Co3Al2Ge4(0001) slab (#164), slab: large by the study of adsorption in BEEF-vdW (on RPBE's structures) → BEEF-vdW ensemble standard deviation of the COOH adsorption energy 0.22 eV, BEEF-vdW ensemble standard deviation of the HCOO adsorption energy 0.24 eV, Bayesian error estimate σ for the difference in COOH and HCOO adsorption energies (BEEF-vdW) 0.17 eV